DFT results

When the reaction C8H11O3Si* + H* → C8H12O3Si at a full inhibitor layer of trimethoxy(phenyl)silane (bound by SiPh(OMe)3 + H* → SiC8H11O2* + CH4O; 2.1 per nm²) on amorphous SiO2 surface bearing 4.1 OH groups per nm² (1.45 nm² cell) is calculated with r2SCAN+rVV10 (remark: one patch of a glass that a learned potential made; the reference surface relaxed to a lower form; the slab has a lower form), the newly formed O-Si bond length in the product is 1.66 Å.

When the reaction Mo(CO)6 → MoC6O6* (in which the surface's Si-N bond parts) on amorphous Si3N4 with F and NH surface densities of 4.3 and 4.3 nm⁻², respectively (1.16 nm² cell) is calculated with r2SCAN+rVV10 (remark: its edge-sharing tetrahedra may be unusually reactive; one patch of a glass that a learned potential made; the slab has a lower form), the newly formed O-Si bond length in the product is 1.66 Å and the newly formed C-N bond length in the product is 1.34 Å.